First-principles data

## platinum dialuminide [Fm-3m, #225], V_Al–B complex, B coordinated by 3 Pt and 3 Al
r²SCAN results
shortest B-Pt distance: 2.21 Å
shortest B-Al distance: 2.63 Å
distance of B from the nearest ideal Al site (a vacated one): 0.71 Å